crystal, symmetry, functional, remark, magnetic moment per atom [μB per atom]
Pd6SnGeSb, P-6, r2SCAN, -, 0.00
Na2HgSn, "Cmcm, No. 63", r2SCAN, -, 0.00
LiPN2, "Pna21, No. 33", r2SCAN, -, 0.00
Lu2SnO4, Immm, r2SCAN+rVV10, -, 0.00
Mo3O4(OH)2, "P21/c, No. 14", r2SCAN+U, -, 0.00
BiGa3O6, "C2/c, No. 15", r2SCAN+rVV10, -, 0.00
Ba4CoS5, "P21/m, No. 11", HSE06, -, 0.00
ScIrS3, "P-1, No. 2", r2SCAN+rVV10, -, 0.00
MoNi2ZnP3, P21/m, r2SCAN+rVV10, -, 0.00
ScFe3Al2, C2/m, r2SCAN, -, 0.98
Si(SO4)2, "R-3, No. 148", r2SCAN+rVV10, -, 0.00
Cu3SnO4, "P21/c, No. 14", r2SCAN+rVV10, the magnetic order is undecided, 0.12
HgW4O12, "Im-3m, No. 229", r2SCAN, -, 0.02
La2FeNiSi2, "P4/nmm, No. 129", r2SCAN, -, 0.00
CsRuClO6, "P-1, No. 2", r2SCAN, the magnetic order is undecided, 0.03
Y2CoVN4, P21/c, r2SCAN, -, 0.00
FeRhSb, F-43m, r2SCAN, -, 1.32
AuGaSiO5, "Cm, No. 8", r2SCAN, -, 0.00
Mo4TcO14, "P3m1, No. 156", r2SCAN+U, -, 0.00
Ga5AlAs6, "P63cm, No. 185", r2SCAN, -, 0.00
TaNb2Te5, "C2221, No. 20", r2SCAN+rVV10, the magnetic order is undecided, 0.00
SrTaCu2As3, Pnna, r2SCAN, -, 0.00
Bi2SnTe5, "P1, No. 1", r2SCAN+rVV10, -, 0.00
HfSn2O6, P21/c, r2SCAN+rVV10, -, 0.00